Calculations on the reaction O-Ti(OEt)3* + H2O → O-Ti(OH)(OEt)2* + EtOH (co-reactant's ligand exchange; following O-H* + Ti(OEt)4 → O-Ti(OEt)3* + EtOH; the grafted Ti is bonded to one O and one OH of the surface) on hydroxylated anatase TiO2(001), OH_t density = 4.7 nm⁻² (t = terminal) (1.28 nm² simulation cell) with r²SCAN+rVV10 yield a Bader charge of the reacting Ti atom at the transition state of 2.32 e and a Bader charge of the reacting H atom at the transition state of 0.62 e.